First-principles data

compound	case	theory	remark	result
O-substituted two-Si-backed N dangling bond in the interface region of Si3N4 on polar GaN surfaces	N-face (000-1) GaN/a-Si3N4 interface 2, 2.5 Å into the Si3N4	HISS	one site in one model; the glass itself may hold the carrier; its depth differs with its charge; the same calculation in HSE06 missed its lab check	transition level above valence band of GaN (+1/0) 0.98 eV
O interstitial near the SiO2/GaN(1-100) interface	in amorphous SiO2, 0.7 Å from interface 1, coordinated by 2 Ga and 1 Si in charge state +2 and by 1 Ga and 1 Si in charge state -2	HSE06	one site in one model; a metastable level; this method missed its lab check	transition level above valence band of GaN (0/-1) 3.11 eV; transition level below conduction band of GaN (0/-1) 0.10 eV; transition level above valence band of amorphous SiO2 (0/-1) 4.02 eV; transition level below conduction band of amorphous SiO2 (0/-1) 3.45 eV; transition level above valence band of GaN (-1/-2) 3.06 eV; transition level below conduction band of GaN (-1/-2) 0.15 eV